Simulation summary

Q: What does DFT-r2SCAN give for Ag$_{3}$Ga$_{2}$ (space group P$\bar{3}$m1, No. 164) (remark: without LO-TO splitting)?
A: The top zone-centre optical mode is 179 1/cm.